Calculated properties

InLiMoOs (F-43m) | r2SCAN | energy of formation -0.02 eV per atom
Nb<sub>2</sub>PdSi<sub>2</sub> (Immm), uniaxial [100] strain of +1.5%, laterally clamped | r2SCAN | lowest optical phonon at the zone centre (negative if imaginary) 108.5 cm⁻¹
Au<sub>3</sub>V (Pm-3m) | SevenNet-l3i5 (machine-learned potential) (remark: without LO-TO splitting) | top optical phonon 121 cm⁻¹
alpha-AuTi<sub>3</sub> | r2SCAN | energy of formation -0.26 eV per atom
ZrAuGa (F-43m) | r²SCAN+rVV10 | calculated band gap 0.78 eV
CuS<sub>3</sub>SrY (Cmcm) | PBEsol | energy of formation -1.77 eV per atom
Cu<sub>2</sub>GeMgSe<sub>4</sub> (I-42m) | r2SCAN | volume 22.6 Å³ per atom
Br<sub>6</sub>HfLi<sub>2</sub> (P-31m) | rVV10 | hole mass (harmonic mean over directions) 0.828 m_e | shear modulus (Hill average) 9.91 GPa | Young's modulus (Hill average) 25.16 GPa | elastic constant C11 43.77 GPa | elastic constant C12 13.60 GPa